First-principles data

amorphous InGaZnO4 quenched at 3 K/ps, O atom (neighbours Ga at 1.81 Å (which has 4 O), Ga at 1.84 Å (4 O), In at 2.21 Å (6 O); H at 2.24 Å; 2.24 Å from the defect) at an O vacancy holding two H (charge 0; as two H on metals; the missing O was bonded to 2 In and 1 Zn; nearest metals In at 2.0 Å, In at 2.1 Å, Zn at 2.2 Å, Ga at 2.9 Å and Zn at 3.3 Å)
functional: r2SCAN
remark: not checked against measurements; a learned potential made the glass; with the core hole its sign may differ
initial-state contribution to the O 1s binding energy shift from the average over O atoms in the defect-free film: -0.30 eV
O 1s binding energy shift in the initial-state approximation, relative to the same atom without the defect: -1.29 eV